1. Ti3Ni2Si4 (space group C2/m), (001) surface plane, 20.4 Å slab: r²SCAN nearest-neighbor distance averaged over all atoms 2.346 Å, geometric slab thickness excluding atomic radii 18.44 Å, closest atom–atom distance 2.170 Å
2. PbB2Se4 (space group I422), (100) surface, 3.7 Å film: LDA calculated E_g^dir 0.706 eV
3. CaIrNi (space group C2/m), point defect V_Ni×, calculated in a cell of 36 atoms: GGA-PBEsol density of electronic states g(E) within roughly 0.4 eV on either side of the Fermi level 0.726 states/eV per atom
4. ordered W0.5Mo0.5SeTe, point defect V_Te× in a sheet, calculated in a cell of 36 atoms: r²SCAN (remark: doubtful) conduction band minimum below the vacuum level 4.2 eV
5. FeRu3Zn12 (space group Amm2): HSE06 (remark: doubtful: it includes the strain energy of another functional's geometry) enthalpy of formation -0.1 eV atom⁻¹
6. CoCrP2 (space group P21/m), (010) surface plane, 10.7 Å slab: LDA workfunction 4.8 eV
7. HoPO4 (space group I41/amd): r²SCAN total magnetic moment per atom 0.7 μ_B/atom
8. ordered Sc0.25In0.25Ga0.5N (space group C2/m), (010) surface plane, 7.8 Å slab: LDA (remark: doubtful: it includes the strain energy of another functional's geometry) specific surface energy 2.2 J/m2
9. ordered Cs0.5Na2.5Bi (space group P3m1), (11-20) surface plane, 5.4 Å slab: N12-SX VBM depth below vacuum 2.4 eV
10. La2Ni4AlP3 (space group P-4m2), neutral La vacancy, 30-atom cell, from the pure elements: r²SCAN+SOC (remark: doubtful: it includes the strain energy of another functional's geometry) energy of formation 4.5 eV
11. Ca2MnO4 (space group Cmce), point defect V_Mn×, calculated in a cell of 28 atoms: LDA (remark: not the ground state) calculated energy gap between occupied and unoccupied states 0.000 eV
12. Ba2Cu3O5 (space group Cmmm): LDA density of electronic states g(E) within roughly 0.4 eV on either side of the Fermi level 0.340 states/eV per atom